Relaxed structures from a DFT study of the aqueous cleavage of the W-O bond of WO2(OH)-OWO2OH (a cluster model of WO3) by acid hydrolysis with H3O⁺; no further explicit waters, hydrolysis

They can include metastable forms and fragments. Learned potentials proposed many of the starting structures.

The reactants' complex (5 H, 8 O and 2 W atoms, charge +1, singlet), relaxed in B3LYP-D4 in a continuum of water:
15
pbc="F F F"
O -3.262 0.273 0.855
W -1.722 0.843 0.357
O -0.715 0.953 1.778
O -1.861 2.552 -0.379
O -0.98 -0.397 -0.861
W 0.595 -1.333 -1.323
O 0.511 -3.131 -0.83
O 0.845 -1.185 -3.014
O 1.97 -0.617 -0.522
O 1.837 0.601 1.744
H -2.704 2.919 -0.702
H 0.361 -3.847 -1.475
H 1.967 0.117 0.854
H 0.839 0.802 1.814
H 2.318 1.45 1.705

The products' complex (5 H, 8 O and 2 W atoms, charge +1, singlet), relaxed in B3LYP-D4 in a continuum of water:
15
pbc="F F F"
O -0.759 -3.071 -1.614
W -0.381 -1.577 -0.862
O 0.208 -1.809 0.918
O -1.832 -0.367 -0.909
O 0.925 -0.831 -1.737
W 0.734 1.885 0.713
O -1.04 2.008 0.24
O 1.214 3.378 1.373
O 0.983 0.585 1.991
O 1.771 1.542 -0.765
H -2.75 -0.646 -1.081
H 0.748 -0.358 1.751
H 1.577 0.68 -1.243
H -1.476 1.218 -0.19
H 0.078 -2.637 1.416

The reactants' complex (5 H, 8 O and 2 W atoms, charge +1, singlet), relaxed in B3LYP-D4 in a continuum of water:
15
pbc="F F F"
O -1.812 -1.476 -1.171
W -1.61 -0.824 0.397
O -1.494 -2.173 1.672
O -3.064 0.31 0.683
O -0.084 0.07 0.404
W 1.729 0.785 -0.662
O 0.879 2.409 -0.325
O 3.167 1.315 -1.4
O 2.53 -0.074 0.8
O 1.065 -0.206 -2.099
H -3.07 0.947 1.423
H 1.943 -0.521 1.439
H 0.225 -0.703 -2.062
H 1.294 3.25 -0.593
H -1.699 -3.11 1.496
